Simulation summary

Calculations on Na₃Cu₂ (space group P4/mmm, no. 123) (at p = 2 GPa) with GGA-PBEsol yield a density of states within about 0.2 eV of the Fermi level of 0.307 states/eV per atom.
Calculations on TlNbSi₂ (space group P6₃mc, no. 186) with GGA-PBE yield a density of states within about 0.2 eV of the Fermi level of 0.600 states/eV per atom.
Calculations on PdCu₃ (space group Pmmm, no. 47) (same cell size and shape as PdNi₃) with GGA-PBEsol yield a density of states within about 0.2 eV of the Fermi level of 0.323 states/eV per atom and a mean Fermi velocity of 7.723 10⁵ m/s.
Calculations on BiInN₂ (space group P4/mmm, no. 123) with LAK yield a density of states within about 0.2 eV of the Fermi level of 0.157 states/eV per atom and a mean Fermi velocity of 6.933 10⁵ m/s.
Calculations on Zr₂NbO₆ (space group P3̄m1, no. 164) with r²SCAN yield a density of states within about 0.2 eV of the Fermi level of 0.668 states/eV per atom.
With TPSS, we obtain for PtAuCu₂Zn₄ (space group Pmmm, no. 47) a density of states within about 0.2 eV of the Fermi level of 0.264 states/eV per atom.
With BLYP, we obtain for Mo₂GaC MAX phase (uniaxial strain ∥ [11̄00]: -2.4%) a density of states within about 0.2 eV of the Fermi level of 0.552 states/eV per atom.
Calculations on AuCu3-type ScIn₃ with GGA-PBE yield a density of states within about 0.2 eV of the Fermi level of 0.524 states/eV per atom, a Drude plasma energy (mean over directions) of 6.079 eV and a resistivity times mean free path, ρλ (mean over directions) of 10.74 10⁻¹⁶ Ω m².